Simulation summary

gas-phase ligand-exchange reaction Ti(CH3)Cl3 + Si2H6 → TiH(CH3)Cl2 + SiH3SiH2Cl
functional: PW6B95-D3(BJ)//ωB97X-D3(BJ)
remark: not checked against measurements; the saddle lies below the separated products
activation enthalpy at 298 K (from separated reactants, singlet path): 107.1 kJ/mol